Simulation summary

Within r2SCAN+rVV10, the reaction Ru(cymene)(C6H7)* + H2 → Ru(C6H7)(H2)* + cymene (with the co-reactant's H-H bond parted) on Cu2O(100) with 5.6 bridging OH per nm² (a model of copper's native oxide), carrying the product of Ru(cymene)(chd) → C16H21Ru* + H* (by C-H scission, and then H2O leaves to the gas, taking the surface's OH with it) (supercell area of 1.43 nm²) (remark: not checked against measurements; the precursor's own reaction is doubtful) is found to have a reaction energy from the separated reactants to the separated products of 1.63 eV.
Within ωB97M-V//r2SCAN+rVV10, the reaction O-H* + Mo(MeCp)(CO)2(NO) → O-Mo(CO)2(NO)* + MeCpH (Mo(MeCp)(CO)2(NO) = dicarbonyl(methylcyclopentadienyl)(nitrosyl)molybdenum) at a full inhibitor layer of (dimethylamino)trimethylsilane (bound by SiMe3(NMe2) + H* → SiC3H9* + C2H7N; 2.8 per nm²) on amorphous SiO₂ surface with an OH density of 4.1 nm⁻² (supercell area of 1.45 nm²) (remark: not checked against measurements; one patch of a glass that a learned potential made; the slab has a lower form) is found to have a reaction energy from the separated reactants to the adsorbed products of 1.18 eV and a reaction energy from the separated reactants to the separated products of 1.10 eV.
Within optB88-vdW//r2SCAN+rVV10, the reaction HfCpCl3 → Hf(C5H5)Cl2* + Cl* (HfCpCl3 = trichloro(cyclopentadienyl)hafnium) on pristine cubic TaN(100), distorted (supercell area of 1.54 nm²) (remark: not checked against measurements; a structure isn't fully relaxed; its electronic state is in doubt; the ideal slab's distortion is peculiar to this cell) is found to have a reaction energy before product desorption, relative to the separated reactants, with the surface annealed of -3.07 eV.
The reaction Mo(NMe2)3* + H2 → MoH(NMe2)2* + HNMe2 (with further changes of bonds) on hydroxylated monoclinic ZrO2(-111), with 4.5 bridging OH per nm², carrying the product of O-H* + Mo(NMe2)4 → O-Mo(NMe2)3* + HNMe2 (supercell area of 1.33 nm²) was studied in optB88-vdW//r2SCAN+rVV10 (remark: not checked against measurements; other bonds change too; the precursor's own reaction is doubtful), where its reaction energy from the separated reactants to the separated products equals 0.88 eV.